Computed values

We ran HISS on a pair made of substitutional Sn and substitutional Pt (SnSi–PtSi) in diamond cubic Si [Fd3̄m] (total magnetic moment 0 μB for q = 0 and 1 μB for q = -1) (remark: the spin is unsure; from an extrapolated curve; such barriers missed their lab check, and real ones can be far lower) and found that its classical capture barrier from the configuration-coordinate curves (electron capture at charge 0) is 0.05 eV. When a substitutional Be impurity at the Hf site (BeHf) in m-HfO₂ (N↑ − N↓ equivalent to 0 μB at q = 0 and 1 μB at q = -1, higher-lying local minimum at q = 0) is calculated with HSE06 hybrid DFT (remark: it has rearranged away from the named sites; the same atoms are lower as another defect; one charge is never the lowest (negative U); the host also self-traps holes; such barriers missed their lab check, and real ones can be far lower), the classical capture barrier from the configuration-coordinate curves (hole capture at charge -1) is 0.41 eV. When interstitial Au (Auᵢ) in beta-Si₃N₄ (total magnetic moment 0 μB for q = +1 and 1 μB for q = 0) is calculated with HISS (remark: such barriers missed their lab check, and real ones can be far lower), the classical capture barrier from the configuration-coordinate curves (electron capture at charge +1) is 0.67 eV, the Marcus capture barrier (electron capture at charge +1) is 0.69 eV and the Marcus capture barrier (hole capture at charge 0) is 2.14 eV. When interstitial H (Hᵢ) in alpha-quartz SiO₂ [P3₂21] (total magnetic moment 1 μB for q = 0 and 0 μB for q = -1) is calculated with HISS (remark: one charge is never the lowest (negative U); one vibration describes it poorly; such barriers missed their lab check, and real ones can be far lower), the classical capture barrier from the configuration-coordinate curves (electron capture at charge 0) is 0.16 eV, the Marcus capture barrier (electron capture at charge 0) is 0.04 eV and the Marcus capture barrier (hole capture at charge -1) is 0.63 eV. When a substitutional Pb impurity at the Ga site (PbGa) in wurtzite GaN [P6₃mc] (total magnetic moment 1 μB for q = 0 and 0 μB for q = -1) is calculated with r2SCAN meta-GGA (remark: one charge would lose its carrier to a band; such barriers missed their lab check, and real ones can be far lower), the classical capture barrier from the configuration-coordinate curves (electron capture at charge 0) is 0.21 eV, the Marcus capture barrier (electron capture at charge 0) is 0.21 eV, the classical capture barrier from the configuration-coordinate curves (hole capture at charge -1) is 1.62 eV and the Marcus capture barrier (hole capture at charge -1) is 1.94 eV. We ran HSE06 hybrid DFT on a substitutional C impurity at the O site (CO) in beta-Ga₂O₃ [C2/m] (3-coordinate O site, mean O–Ga bond length 1.91 Å, spin-only moments 0 μB (charge +4) and 1 μB (charge +3), charge +4 in a higher-lying local minimum) (remark: it has rearranged away from the named sites; one charge is never the lowest (negative U); an unsure charge correction; the host also self-traps holes; such barriers missed their lab check, and real ones can be far lower) and found that its classical capture barrier from the configuration-coordinate curves (hole capture at charge +3) is 0.08 eV and its Marcus capture barrier (hole capture at charge +3) is 0.09 eV. When a substitutional Ru impurity at the Ga site (RuGa) in zinc blende GaP (total magnetic moment 2 μB for q = -1 and 3 μB for q = -2) is calculated with r2SCAN meta-GGA (remark: the spin is unsure; such barriers missed their lab check, and real ones can be far lower), the classical capture barrier from the configuration-coordinate curves (electron capture at charge -1) is 0.02 eV and the Marcus capture barrier (electron capture at charge -1) is 0.02 eV. We ran HISS on a substitutional Ru impurity at the Zr site (RuZr) in monoclinic ZrO₂ (N↑ − N↓ equivalent to 1 μB at q = -3 and 0 μB at q = -4, higher-lying local minimum at q = -4) (remark: one charge is never the lowest (negative U); it has rearranged away from the named sites; such barriers missed their lab check, and real ones can be far lower) and found that its classical capture barrier from the configuration-coordinate curves (electron capture at charge -3) is 0.18 eV and its Marcus capture barrier (electron capture at charge -3) is 0.17 eV. When a vacancy of O in InGaZnO4 [P2/m] (with its cations ordered, on the O site with 3 In + 1 Zn neighbours at a mean 2.12 Å, net spin 1 μB at charge +1 and 0 μB at charge 0, in a metastable form at charge 0) is calculated with DD-r2SCAN (remark: one charge is never the lowest (negative U); one vibration describes it poorly; from an extrapolated curve; such barriers missed their lab check, and real ones can be far lower), the classical capture barrier from the configuration-coordinate curves (electron capture at charge +1) is 0.00 eV. We ran HSE06 hybrid DFT on a substitutional vanadium impurity at the In site in bixbyite In₂O₃ [Ia3̄] (on In bonded to 6 O at 2.19 Å on average, magnetization 0 μB per cell at charge +2 and 1 μB per cell at charge +1) (remark: such barriers missed their lab check, and real ones can be far lower) and found that its classical capture barrier from the configuration-coordinate curves (electron capture at charge +2) is 0.00 eV and its Marcus capture barrier (electron capture at charge +2) is 0.00 eV. When a substitutional Cr impurity at the Al site (CrAl) in α-Al₂O₃ (total magnetic moment 4 μB for q = -1 and 5 μB for q = -2) is calculated with HSE06 hybrid DFT (remark: such barriers missed their lab check, and real ones can be far lower), the classical capture barrier from the configuration-coordinate curves (electron capture at charge -1) is 0.33 eV. We ran HSE06 hybrid DFT on a pair made of interstitial F and a vacancy (Fᵢ–Va(Ge)) in Ge-I (total magnetic moment 1 μB for q = 0 and 2 μB for q = -1) (remark: the spin is unsure; from an extrapolated curve; such barriers missed their lab check, and real ones can be far lower) and found that its classical capture barrier from the configuration-coordinate curves (electron capture at charge 0) is 0.31 eV and its classical capture barrier from the configuration-coordinate curves (hole capture at charge -1) is 0.19 eV. We ran DD-r2SCAN on a pair made of interstitial H and a vacant O site (Hᵢ–Va(O)) in wurtzite ZnO [P6₃mc] (N↑ − N↓ equivalent to 0 μB at q = +3 and 1 μB at q = +2, higher-lying local minimum at q = +2) (remark: one charge is never the lowest (negative U); the pair isn't bound at some charges; such barriers missed their lab check, and real ones can be far lower) and found that its classical capture barrier from the configuration-coordinate curves (hole capture at charge +2) is 0.23 eV. We ran DD-r2SCAN on a substitutional Ag impurity at the Si site (AgSi) in 4H-SiC [P6₃mc] (hexagonal Si site, spin moment 2 μB in charge state -1 and 1 μB in charge state -2) (remark: the spin is unsure; from an extrapolated curve; such barriers missed their lab check, and real ones can be far lower) and found that its classical capture barrier from the configuration-coordinate curves (electron capture at charge -1) is 0.93 eV. We ran DD-r2SCAN on a vacant B site (VB) in cubic BAs [F4̄3m] (total magnetic moment 1 μB for q = -2 and 0 μB for q = -3) (remark: the carrier changes its orbital on the way; such barriers missed their lab check, and real ones can be far lower) and found that its classical capture barrier from the configuration-coordinate curves (electron capture at charge -2) is 0.09 eV and its Marcus capture barrier (electron capture at charge -2) is 0.10 eV. When a substitutional Au impurity at the In site (AuIn) in zinc blende InP [F4̄3m] (total magnetic moment 3 μB for q = +1 and 2 μB for q = 0) is calculated with DD-r2SCAN (remark: the spin is unsure; such barriers missed their lab check, and real ones can be far lower), the classical capture barrier from the configuration-coordinate curves (hole capture at charge 0) is 0.00 eV and the Marcus capture barrier (hole capture at charge 0) is 0.00 eV. When a substitutional Co impurity at the Hf site (CoHf) in HfZrO₄ [Pc] (total magnetic moment 5 μB for q = 0 and 4 μB for q = -1) is calculated with HSE06 hybrid DFT (remark: the same atoms are lower as another defect; a real capture probably passes through an excited state; the host also self-traps holes; such barriers missed their lab check, and real ones can be far lower), the classical capture barrier from the configuration-coordinate curves (hole capture at charge -1) is 0.00 eV and the Marcus capture barrier (hole capture at charge -1) is 0.00 eV.